{"compound": "TiTaNbCo9", "space_group": "Amm2", "system": "neutral Co vacancy (next to 8 Co, 2 Nb and 2 Ta), 24-atom cell", "method": "DFT (r2SCAN)", "average outward displacement of the defect's nearest neighbors [angstrom]": -0.025, "greatest distance moved by any host atom [angstrom]": 0.178}
{"compound": "CeMo2CSi2", "space_group": "P4/mmm", "system": "neutral Si vacancy, 24-atom cell", "method": "DFT (r2SCAN)", "average outward displacement of the defect's nearest neighbors [angstrom]": 0.040, "greatest distance moved by any host atom [angstrom]": 0.083}
{"compound": "TiSi4C5", "space_group": "Imm2", "system": "neutral C vacancy (next to 2 Si and 2 Ti), 50-atom cell", "method": "hybrid DFT (HSE06)", "average outward displacement of the defect's nearest neighbors [angstrom]": -0.131, "greatest distance moved by any host atom [angstrom]": 0.272}
{"compound": "Sn3Ge2Si7", "space_group": "P3m1", "system": "neutral Sn antisite on the Ge site (next to 4 Si), 48-atom cell", "method": "DFT (r2SCAN)", "average outward displacement of the defect's nearest neighbors [angstrom]": 0.119, "greatest distance moved by any host atom [angstrom]": 0.163}
{"compound": "W3RhB3", "space_group": "Cmcm", "system": "neutral B vacancy (next to 2 B), 42-atom cell", "method": "DFT (r2SCAN)", "average outward displacement of the defect's nearest neighbors [angstrom]": -0.038, "greatest distance moved by any host atom [angstrom]": 0.059}
{"compound": "Fe3PtPdNi3", "space_group": "P4mm", "system": "neutral Pt antisite on the Pd site, 32-atom cell", "method": "DFT (r2SCAN)", "average outward displacement of the defect's nearest neighbors [angstrom]": 0.001, "greatest distance moved by any host atom [angstrom]": 0.013}
{"compound": "Pt6CuIn", "space_group": "P4/mmm", "system": "neutral Pt antisite on the In site, 32-atom cell", "method": "DFT (r2SCAN)", "average outward displacement of the defect's nearest neighbors [angstrom]": -0.021, "greatest distance moved by any host atom [angstrom]": 0.024}
{"compound": "InGa2AlSb4", "space_group": "I-4", "system": "neutral In vacancy, 32-atom cell", "method": "DFT (r2SCAN)", "average outward displacement of the defect's nearest neighbors [angstrom]": -0.269, "greatest distance moved by any host atom [angstrom]": 0.283}
{"compound": "WO3", "space_group": "P-421m", "system": "neutral W vacancy, 32-atom cell", "method": "DFT (r2SCAN)", "average outward displacement of the defect's nearest neighbors [angstrom]": -0.338, "greatest distance moved by any host atom [angstrom]": 2.268}
{"compound": "Al2PAs", "space_group": "C2", "system": "neutral Al vacancy (next to 2 As and 2 P), 36-atom cell", "method": "DFT (r2SCAN)", "remark": "doubtful: the cell, or its vacuum, may be too small for this result", "average outward displacement of the defect's nearest neighbors [angstrom]": 0.322, "greatest distance moved by any host atom [angstrom]": 0.720}
{"compound": "MgHgZnSe3", "space_group": "P3m1", "system": "neutral Hg antisite on the Se site (next to 1 Mg and 3 Zn), 24-atom cell", "method": "DFT (r2SCAN)", "average outward displacement of the defect's nearest neighbors [angstrom]": 0.149, "greatest distance moved by any host atom [angstrom]": 0.213}
{"compound": "InAlPSb", "space_group": "Pmm2", "system": "neutral In vacancy (site 1 of 3), 24-atom cell", "method": "DFT (r2SCAN)", "average outward displacement of the defect's nearest neighbors [angstrom]": -0.528, "greatest distance moved by any host atom [angstrom]": 0.584}
{"compound": "MoRh4Pt4", "space_group": "I4/mmm", "system": "neutral Rh-on-Pt antisite, 27-atom cell", "method": "DFT (r2SCAN)", "average outward displacement of the defect's nearest neighbors [angstrom]": -0.019, "greatest distance moved by any host atom [angstrom]": 0.038}
{"compound": "TiNi2Ga", "space_group": "P4/mmm", "system": "neutral Ti vacancy, 32-atom cell", "method": "DFT (r2SCAN)", "average outward displacement of the defect's nearest neighbors [angstrom]": 0.009, "greatest distance moved by any host atom [angstrom]": 0.127}
{"compound": "V2S", "space_group": "P4/nmm", "system": "neutral S vacancy, 24-atom cell", "method": "r2SCAN+D3(BJ)", "average outward displacement of the defect's nearest neighbors [angstrom]": -0.013, "greatest distance moved by any host atom [angstrom]": 0.090}
{"compound": "Hf2CSb", "space_group": "P63/mmc", "system": "neutral Hf antisite on the Sb site, 32-atom cell", "method": "DFT (r2SCAN)", "average outward displacement of the defect's nearest neighbors [angstrom]": 0.040, "greatest distance moved by any host atom [angstrom]": 0.079}
{"compound": "YScPd2", "space_group": "Fm-3m", "system": "neutral Pd antisite on the Y site, 32-atom cell", "method": "DFT (r2SCAN)", "average outward displacement of the defect's nearest neighbors [angstrom]": 0.040, "greatest distance moved by any host atom [angstrom]": 0.263}
{"compound": "WNi7", "space_group": "P-6m2", "system": "neutral W antisite on the Ni site (site 3 of 3), 24-atom cell", "method": "DFT (r2SCAN)", "average outward displacement of the defect's nearest neighbors [angstrom]": 0.033, "greatest distance moved by any host atom [angstrom]": 0.070}
{"compound": "TaMo3S6Se2", "space_group": "P-6m2", "system": "neutral S vacancy (site 2 of 3), 48-atom cell", "method": "r2SCAN+D3(BJ)", "average outward displacement of the defect's nearest neighbors [angstrom]": -0.020, "greatest distance moved by any host atom [angstrom]": 0.068}
{"compound": "FePtPdCu", "space_group": "I-4m2", "system": "neutral Pd-on-Pt antisite, 32-atom cell", "method": "DFT (r2SCAN)", "average outward displacement of the defect's nearest neighbors [angstrom]": 0.001, "greatest distance moved by any host atom [angstrom]": 0.012}
{"compound": "V2NiCu", "space_group": "P4/mmm", "system": "neutral Cu antisite on the Ni site, 36-atom cell", "method": "DFT (r2SCAN)", "average outward displacement of the defect's nearest neighbors [angstrom]": 0.019, "greatest distance moved by any host atom [angstrom]": 0.030}
{"compound": "Ti4SiC2Sb", "space_group": "P-6m2", "system": "neutral Sb vacancy, 32-atom cell", "method": "DFT (r2SCAN)", "average outward displacement of the defect's nearest neighbors [angstrom]": -0.006, "greatest distance moved by any host atom [angstrom]": 0.057}
{"compound": "MnCu4In", "space_group": "P63mc", "system": "neutral Mn antisite on the In site, 36-atom cell", "method": "DFT (r2SCAN)", "average outward displacement of the defect's nearest neighbors [angstrom]": -0.036, "greatest distance moved by any host atom [angstrom]": 0.051}
{"compound": "ZnCrPO5", "space_group": "P-1", "system": "neutral Zn vacancy, 32-atom cell", "method": "DFT (r2SCAN)", "average outward displacement of the defect's nearest neighbors [angstrom]": 0.133, "greatest distance moved by any host atom [angstrom]": 0.206}